Calculated properties

| crystal | case | functional | remark | net Ru growth per cycle (100 °C) [atoms/nm²] | net Ru growth per cycle (200 °C) [atoms/nm²] |
|---|---|---|---|---|---|
| thermal ALD of Ru on Ru(10-11) from Ru(Me-amd)2(CO)2, then O3 | doses: 10 Pa for 2 s then 100 Pa for 10 s, with 5 s purges, Me-amd: N,N'-dimethylacetamidinate | a mean-field microkinetic model on RPBE//rev-vdW-DF2 (worse than guessing on published processes) | this model missed its lab check; the precursor already loosens a ligand as it lands; the model has no sink for the precursor's carbon, so any that stays limits growth; saturation is unsure, as dense layers rebuild the surface; no growth of Ru, with solid RuO2 favoured; that may be false, as this functional puts deposition too far uphill | 0.00 | 0.00 |